compound & symmetry & system & theory & remark & result \\
\hline
FeMn$_{3}$Hf$_{2}$ & R$\bar{3}$m & neutral Vac$_{\mathrm{Mn}}$, Mn-rich & r2SCAN & - & formation energy 2.5 eV \\
orthorhombic antiperovskite Ba$_{3}$SiO(001) surface & - & terminated by 2 Ba over Ba & r²SCAN+rVV10 & - & outer atoms move out from slab middle (Ba) -0.22 Å \\
altaite (PbTe) & - & neutral Vac$_{\mathrm{Pb}}$, Pb-rich & r²SCAN+rVV10 & - & unrelaxed formation energy 2.29 eV; change of net moment 0.0 μB \\
CaAl2SiO6 & Cc & Ca vacancy & r²SCAN with HSE06 band edges & - & zero phonon line (electron capture at charge -1) 3.98 eV; relaxation energy (electron capture at charge -1) 1.42 eV; mean phonon energy (electron capture at charge -1) 73 meV; lower bound on the Huang Rhys factor (electron capture at charge -1) 19.3; classical barrier to nonradiative capture (electron capture at charge -1) 1.16 eV; emission peak if radiative (electron capture at charge -1) 2.56 eV \\
Nb$_{4}$SnBa$_{6}$O$_{18}$ & R$\bar{3}$m & Nd$_{\mathrm{Ba}}$, crystallographic site 6c, frac. coords. [0, 0, 0.09] & r²SCAN with HSE06 band edges & further charges may be stable & unpaired electrons outside 4f shells (charge +1) 0.00; unpaired electrons outside 4f shells (charge 0) 1 \\
Ag$_{5}$CsTe$_{3}$ & P4$_{2}$/mnm & I$_{\mathrm{Te}}$, 4f site at (0.4, 0.4, 0), at the chemical potential limit giving the lowest defect formation energy & r²SCAN+rVV10 with HSE06 band edges & - & formation energy with Fermi level at valence band top (charge +1) 0.49 eV; formation energy with Fermi level at valence band top (charge 0) 1.01 eV \\
Sr2MgWO6 & I4/m & Sr on Mg's site & r²SCAN with HSE06 band edges & - & transition level above valence band (+1/0) 1.03 eV; transition level below conduction band (+1/0) 3.43 eV \\
rock-salt ZrC & Fm-3m & (110) surface, ending in ZrC over ZrC & r2SCAN & - & outer atoms move out from slab middle (C) -0.10 Å; outer atoms move out from slab middle (Zr) -0.14 Å \\